Q: What does DFT (r2SCAN) give for Ti2MnFe in P4/mmm (remark: doubtful)?
A: The density of states within about 0.2 eV of the Fermi energy is 0.608 states/eV per atom, the ⟨v_F⟩ is 3.665 10⁵ m/s, the spin polarization near the Fermi level is -52.15 %, the polycrystalline shear modulus in the Voigt-Reuss-Hill approximation is 71.13 GPa, the modulus of elasticity (Hill average) is 132.2 GPa and the single-crystal elastic constant C11 is 184.0 GPa.

Q: What does DFT (r2SCAN) give for a neutral vacant K site (site 2 of 2) in K3Ta2PbO9 in P-3m1 (30-site supercell)?
A: The density of states within about 0.4 eV of the Fermi energy is 0.541 states/eV per atom.

Q: What does DFT (LDA) give for a neutral Pt vacancy in YbPt2 in Fd-3m (24-atom cell) (remark: doubtful)?
A: The density of states within about 0.4 eV of the Fermi energy is 4.209 states/eV per atom.

Q: What does DFT-PBEsol give for neutral antisite Ti on the Mg sublattice in MgTi3Co4 in R-3m (relative to the pure elements, supercell of 32 atoms)?
A: The formation enthalpy is -0.61 eV.

Task: estimate the r2SCAN+rVV10 result for the (010) surface of σ-dinickel diphosphate in P2_1/c (9.8 Å slab) (remark: not the ground state).
Answer: net magnetic moment μ 0.36 μB per atom

Task: estimate the DFT (r2SCAN) result for CrNi5Zn4 in P4/mmm.
Answer: formation enthalpy -0.14 eV/atom

Q: What does hybrid DFT (HSE06) give for a neutral H interstitial in Ba2VPO7 in Cm (33-atom cell)?
A: The largest displacement of a host atom is 0.432 angstrom.

Q: What does DFT (LDA) give for a slab cut parallel to the (101) plane of MgTi2Ir2 (approximately 11 Å thick, indexed in the unit cell of the ordered structure)?
A: The work function is 4.05 eV.

Task: estimate the hybrid DFT (HSE06) result for a neutral vacant H site (2-fold site) in Rb2CrH5 in P4/mmm (relative to the pure elements, supercell of 32 atoms) (remark: not the ground state; doubtful: it includes the strain energy of another functional's geometry).
Answer: formation enthalpy 0.85 eV

Task: estimate the DFT (r2SCAN) result for a neutral vacant Pt site (site 4 of 5) in Y3Pt12Ga in P4/mmm (relative to the pure elements, supercell of 32 atoms).
Answer: formation enthalpy 1.39 eV

Task: estimate the DFT-PBEsol result for a slab cut parallel to the (100) plane of CaRuP (approximately 12 Å thick, indexed in the ordered unit cell, with Sr on the outermost Ca sites).
Answer: work function 2.83 eV

Q: What does SOGGA give for Ta4AuSiC2 in P-6m2?
A: The density of states within about 0.2 eV of the Fermi energy is 0.425 states/eV per atom.

Q: What does PET-OMat-S (machine-learned potential) give for the (110) surface of Cs2RbGaF6 in Fm-3m (9.7 Å slab)?
A: The surface energy γ is 0.32 J/m².

Q: What does hybrid DFT (HSE06) give for the (100) surface of La2Rh2In3 in C2/m (14.1 Å slab) (remark: doubtful: it includes the strain energy of another functional's geometry)?
A: The surface energy γ is 0.96 J/m².

Task: estimate the DFT (r2SCAN) result for neutral antisite P on the Ga sublattice (site 3 of 3) in Ga3Al2N4P in Cm (30-site supercell).
Answer: calculated widest DOS gap near the Fermi level E_F 1.093 eV and calculated energy separation between the highest filled and lowest empty states 1.093 eV

Task: estimate the rVV10 result for SnZrBr6 in C2/m (remark: doubtful).
Answer: m_h* (harmonic average over directions) 0.465 m0